Calculated properties

According to HSE, CsCuPuSe3 (Cmcm) has a theoretical band gap Eg of 0.98 eV.
Experiment gives CuInS2 (chalcopyrite, I-42d) a density of 4.75 g/cm³. According to r²SCAN, CuInS2 (R3m) has an energy above hull (E_hull) of 70 meV atom⁻¹, a cohesive energy per atom of 3.62 eV atom⁻¹ and a density ρ of 5.13 g/cc.
At the r2SCAN+rVV10 level, Cs2NaHoI6 (I4/m) shows a formation energy from the elements of -1.69 eV atom⁻¹.
At the r²SCAN level, TiTaCo (Fmmm) shows an interband part of Im ε(ω) at a photon energy of 0.5 eV of 121, an interband part of Im ε(ω) at a photon energy of 0.75 eV of 71, an interband part of Im ε(ω) at a photon energy of 1 eV of 46, an interband part of Im ε(ω) at a photon energy of 1.25 eV of 39, an interband part of Im ε(ω) at a photon energy of 1.5 eV of 36 and an interband part of Im ε(ω) at a photon energy of 2 eV of 28.
According to r²SCAN, Li2TlIO6 (R3) has a number of 2p electrons per oxygen atom in filled states of 5.0 and an O 2p-band center vs. VBM (occupied states) of -2.15 eV.
According to r²SCAN, AcNpO5 (Immm) has an average QTAIM charge of Ac of 2.40 e, an average QTAIM charge of Np of 2.97 e and an average QTAIM charge of O of -1.07 e.
According to r2SCAN+rVV10 shifted to the HSE06 gap, C10H10Cl2N6O2Zn (P2_1/m) has a zero-frequency electronic refractive index of 1.78, an optical dielectric constant of 3.16, a refractive index n (λ = 589 nm) of 1.82, an optical birefringence (λ → ∞) of 0.240, a refractive-index anisotropy at 589 nm of 0.267 and a constringence of 22.
At the r²SCAN level, GdBiO4 (C2/c) shows a modulus of elasticity in shear of 58.2 GPa, an E of 153 GPa, a ν of 0.31, a density ρ of 8.77 g/cc, a hydrostatic bulk modulus of 135 GPa and an elastic anisotropy (universal index) of 0.62.
According to HSE, Fe2TiTe3 (P21/m) has a theoretical band gap Eg of 0.00 eV.
At the r²SCAN level, Pd3Si (Pnma) shows an average QTAIM charge of Pd of -0.35 e and an average QTAIM charge of Si of 1.05 e.
At the r²SCAN level, ordered RuSb1.5As0.5 (Pm) shows a theoretical band gap Eg of 0.10 eV.
According to r²SCAN, PbTi4S8 (R-3m) has a formation energy from the elements of -1.42 eV atom⁻¹.